We ran DFT (r2SCAN) on a (100) slab of Nb7Ta (I4/mmm, tetragonal) (6.9 Å thick layer) and found that its surface energy γ is 2.27 J/m². We ran SevenNet-0 (machine-learned potential) on Ge2Ni3Pd3Si (P-62m, hexagonal) (remark: doubtful: it relaxed to a cell whose proportions differ from the given one's by over 8%) and found that its compression modulus is 167 GPa.